## amorphous InGaZnO4 of low density (4.75 g/cm³), In atom (bonded to 5 O; 3.86 Å from the defect) at an O vacancy (charge +2; the missing O was bonded to 2 In and 1 Ga; nearest metals In at 1.9 Å, In at 2.5 Å, Ga at 2.7 Å, Ga at 3.4 Å and In at 3.8 Å)
DFT-r2SCAN results
remark: not checked against measurements; a learned potential made the glass; without the cell's charged background, about 0.2 eV higher per unit of positive charge; with the core hole its sign may differ
initial-state ΔBE(In 1s) vs. the In mean in the defect-free film: 0.30 eV
initial-state chemical shift of the In 1s XPS binding energy from the same atom's defect-free value: 0.27 eV

## CH3NC(CH2)O* → CH3NC(CH)O* + H* on Ru(10-11)
RPBE//rev-vdW-DF2 results
E_a from the adsorbed reactant: 0.38 eV

## freestanding ZrO2 membrane with (101) faces and 6 cation layers, derived from the polar oIII polymorph (Pca2_1), polarization along the c axis, (1×2) surface cell, 1 O²⁻ added to the positive side and 1 removed from the negative side per 74 Å²
r2SCAN+rVV10 results
remark: the same calculation in HSE06 missed its lab check; the k-mesh can miss a band edge
ionisation potential from the bulk valence band maximum at the positively polarised face: 6.86 eV
ionization energy (IE) from the bulk VBM at the face with negative polarization charge: 6.57 eV

## Si(100) (2×1) reconstructed surface with every dimer atom capped by one H, reaction Si-H* + MoO2Cl2 → Si-Cl* + MoHO2Cl at a full inhibitor layer of butylphosphonic acid (bound by BuPO3H2 + H* → PC4H10O3* + H2; 5.1 per nm²), surface cell area 1.18 nm², p = 10 Pa
transition-state theory on r2SCAN+rVV10 results
remark: not checked against measurements; a higher saddle may lie on the way; from a constrained structure, not a true saddle; the true top may be higher; with estimated vibrations
log10 of the site-normalised net rate (s⁻¹) at 250 °C, parallel reactions not considered: -21.4
log10 of the site-normalised net rate (s⁻¹) at 400 °C, parallel reactions not considered: -16.7
log10 of the site-normalised net rate (s⁻¹) at 550 °C, parallel reactions not considered: -13.7